wurtzite gallium(III) nitride in P63mc, complex of B incorporated on the Ga sublattice and interstitial N (B_{Ga}–N_{i}), charge 0, spin 1/2, about Cs symmetry, nucleus: Ga with 4 N at 1.92 to 1.94 Å, 2.97 Å from the atom with the most spin | DD-PBE0 on HSE06 geometries | CQ(⁶⁹Ga) 11.8 MHz | atomic spin population (Voronoi partitioning) 0.001 electrons